Computed values

- Pb$_4$Mn$_3$AlO$_{16}$B$_4$ in P$\bar{1}$: r2SCAN+U V/N 12.3 Å^3/atom
- SiAs$_2$O$_5$ in P$\bar{4}$2$_1$m: r2SCAN+rVV10 E$_{exf}$ 8.9 meV/Å²